Computed values

## 4H-silicon carbide in P63mc, F substituting for C (F_C), 4H polytype, charge 0, spin 1/2, on the quasi-cubic site of C, about Cs symmetry, nucleus: Si with 4 C at 1.88 to 1.89 Å, 4.93 Å from the atom with the most spin, mean of 2 alike
r2SCAN on HSE06 geometries results
net spin within the atom's Voronoi cell: 0.009 electrons

## monoclinic hafnia in P21/c, W substituting for Hf (W_Hf), charge +1, spin 1/2, about C1 symmetry, nucleus: Hf with 7 O at 2.04 to 2.28 Å, 3.41 Å from the atom with the most spin
r2SCAN on HSE06 geometries results
net spin within the atom's Voronoi cell: 0.007 electrons

## silicon-I, substitutional Te (Te_Si), charge +1, spin 1/2, about Td symmetry, nucleus: Si with 4 Si at 2.36 Å, 4.26 Å from the atom with the most spin, mean of 12 alike
r2SCAN on HSE06 geometries results
remark: probably depends on the cell's size; sensitive to the k-mesh
net spin within the atom's Voronoi cell: 0.002 electrons

## zinc-blende Si0.5Ge0.5, Si vacancy (V_Si), an ordered alloy, charge -3, spin 1/2, about C2v symmetry, nucleus: Ge with 4 Si at 2.40 to 2.41 Å, 4.16 Å from the atom with the most spin, mean of 4 alike
PBEsol on HSE06 geometries results
net spin within the atom's Voronoi cell: 0.016 electrons

## c-indium(III) oxide, In vacancy (V_In), charge +2, spin 3/2, on the In site with 6 O at a mean 2.19 Å, about C2 symmetry, nucleus: In with 6 O at 2.15 to 2.24 Å, 4.79 Å from the atom with the most spin
DD-PBE0 on HSE06 geometries results
remark: a lower, rearranged state exists; the state is in doubt; the ground state is unsure
net spin within the atom's Voronoi cell: 0.000 electrons

## β-silicon nitride, Ta substituting for Si (Ta_Si), charge 0, spin 1/2, about Cs symmetry, nucleus: Ta with 5 N at 1.94 to 2.73 Å, part of the defect and with the most spin
DD-PBE0 on HSE06 geometries results
net spin within the atom's Voronoi cell: 0.624 electrons

## quartz (silica) in P3221, Ga substituting for Si (Ga_Si), charge 0, spin 1/2, about C1 symmetry, nucleus: Si with 4 O at 1.60 to 1.63 Å, 3.53 Å from the atom with the most spin
r2SCAN on HSE06 geometries results
remark: HSE06, which gave the structure, may spread the hole too far
net spin within the atom's Voronoi cell: -0.001 electrons

## HfZrO4 in Pc, vacancy of O next to a vacancy of Zr, polar orthorhombic phase, Hf and Zr in alternate (001) planes, charge -1, spin 1/2, on the O site with 1 Hf and 2 Zr at a mean 2.11 Å, about C1 symmetry, nucleus: Hf with 7 O at 2.09 to 2.23 Å, 2.09 Å from the atom with the most spin
PBEsol on HSE06 geometries results
remark: this charge is never the stable one
net spin within the atom's Voronoi cell: -0.004 electrons

## hexagonal lanthana in P-3m1, La vacancy (V_La), charge 0, spin 1/2, about C1 symmetry, nucleus: La with 7 O at 2.28 to 2.81 Å, 4.03 Å from the atom with the most spin
HSE06 results
remark: a lower, rearranged state exists; the state is in doubt
net spin within the atom's Voronoi cell: -0.001 electrons
d-orbital spin population in the atom's PAW sphere: -0.001 electrons

## disilicon dinitride oxide in Cmc21, Si vacancy (V_Si), charge -1, spin 1/2, about C1 symmetry, nucleus: Si with 2 O at 1.66 to 1.81 Å and 3 N at 1.81 to 2.01 Å, part of the defect, 3.55 Å from the atom with the most spin
PBEsol on HSE06 geometries results
remark: this charge is never the stable one
net spin within the atom's Voronoi cell: 0.000 electrons